When IrCo5 [Amm2] is calculated with DFT-r2SCAN, the field gradient Vzz (Ir) is 5.61 ×10²¹ V/m², the field gradient's asymmetry (Ir) is 0.66, the quadrupole coupling size (Ir) is 111 MHz and the highest NQR line (Ir) is 59.2 MHz.
When KPb2OsO6 [P21/c] is calculated with DFT-r2SCAN, the field gradient Vzz (Os) is 5.85 ×10²¹ V/m², the field gradient's asymmetry (Os) is 0.59, the quadrupole coupling size (Os) is 122 MHz and the highest NQR line (Os) is 64.2 MHz.
We ran DFT-r2SCAN on IrRuSrP2 [I-4m2] and found that its field gradient Vzz (Ru) is 1.71 ×10²¹ V/m².
When VAuTe4 [P21/c] is calculated with r2SCAN+rVV10, the field gradient Vzz (Au) is -1.73 ×10²¹ V/m², the field gradient's asymmetry (Au) is 0.98, the quadrupole coupling size (Au) is 22.9 MHz and the highest NQR line (Au) is 13.2 MHz.